Calculated properties

1. Y2Ni2Te (P-6m2), +1% biaxial strain in the (0001) plane: SevenNet-0 (machine-learned potential) elastic strain energy 1.649 meV/atom, average in-plane stress (tensile positive) 1.169 GPa
2. HfNbCSn (P63mc): HISS D(E) averaged from about 0.2 eV below to about 0.2 eV above EF 0.434 states/eV per atom